Calculated properties

compound	system	theory	remark	ground-state q_Bader(Si) [e]	Bader charge of Si with the core hole (hole charge included) [e]
H/Si(100)-(2×1) (1 ML, one H per dimer atom)	surface Si atom (bonded to H and 2 Si, and to C of the adsorbate; 0.1 Å above the adsorbate-free surface's top heavy atom) beside reacted COS (inserted into a surface Si-Si bond), adsorbed at a surface density of 0.85 × 10¹⁴ per cm²	r2SCAN on r2SCAN+rVV10 geometries	other products may be lower	1.16	-0.03
amorphous SiO2 bearing 4.1 silicon-bound CH3 groups per square nanometer	surface Si atom (bonded to 2 O and C, and to Cl of the adsorbate; 1.9 Å below the adsorbate-free surface's top heavy atom) beside reacted HfCl4 (split into Cl3Hf (on O) and Cl (on Si)), adsorbed at a surface density of 0.69 × 10¹⁴ per cm²	r2SCAN on r2SCAN+rVV10 geometries	one small patch, and a learned potential made the glass; other products may be lower	3.05	2.73
bare (0001) face of beta-Si3N4	surface Si atom (bonded to 3 N, and to Cl of the adsorbate; 0.3 Å below the adsorbate-free surface's top heavy atom) beside reacted SiH2Cl2 (split into ClH2Si (on N and Si) and Cl (on Si)), adsorbed at a surface density of 0.67 × 10¹⁴ per cm²	r2SCAN on r2SCAN+rVV10 geometries	the surface is metastable, as it has a lower form; other products may be lower	2.97	2.75
Si-terminated bare CoSi2(111) surface (outermost trilayer Si-Co-Si)	surface Si atom (bonded to 3 Co, and to N of the adsorbate; 0.1 Å above the adsorbate-free surface's top heavy atom) beside intact adsorbed SiH3(NEt2), adsorbed at a surface density of 0.91 × 10¹⁴ per cm²	r2SCAN on r2SCAN+rVV10 geometries	at best metastable, as a reacted form is lower	0.80	-0.02
clean NiSi(010) slab (Miller indices referred to the Pnma cell with b shortest)	surface Si atom (bonded to 4 Ni and Si, and to Cl of the adsorbate; 0.1 Å above the adsorbate-free surface's top heavy atom) beside reacted SiH2Cl2 (split into ClH2Si (on Ni and Si) and Cl (on Si)), adsorbed at a surface density of 0.89 × 10¹⁴ per cm²	r2SCAN on r2SCAN+rVV10 geometries	the thin slab distorts; the surface is metastable, as it has a lower form; other products may be lower	0.84	0.07